formula, system, functional, remark, areal density of contacts from the film's N to the electrode's Mo [per nm²], shortest length of contacts from the film's N to the electrode's Mo [Å], mean length of contacts from the film's N to the electrode's Mo [Å], areal density of contacts from the film's O to the electrode's Mo [per nm²], shortest length of contacts from the film's O to the electrode's Mo [Å], mean length of contacts from the film's O to the electrode's Mo [Å]
a shorted capacitor of polar (Pca21) HfO2 (001) between Mo(110) electrodes, "8 cation planes thick, bcc Mo strained to fit the film, abrupt single-domain model, polarization counted from cubic fluorite, with 1/2 O removed and 1/2 N added for each outermost cation at its top interface, polarized away from the top interface, at the interface that the polarization points away from", r²SCAN+rVV10, not checked against measurements, 11.5, 2.02, 2.12, 8.9, 2.06, 2.17